We ran r2SCAN on a titanium–carbon defect pair (TiSi–CSi) in 4H-silicon carbide (4H, q = -1, C1 defect symmetry) and found that its interatomic distance d_C–C from the defect C, averaged over 2 adjacent C atoms (single-k-point calculation, 96-site supercell) is 1.630 angstrom and its total spin magnetic moment is 1 Bohr magnetons.

We ran RPBE on r2SCAN geometries on interstitial Zr in amorphous Ru50Ti50 (relaxed from the largest voids, site-averaged) (remark: the same calculation in r2SCAN missed its lab check; a learned potential made the glass; single hops understate the barrier to diffusion) and found that its lowest barrier for a single hop is 1.19 eV.